Calculations on Rb3Cr2Cl9 (space group P63/mmc) with PBEsol yield a formation energy of -1.59 eV per atom.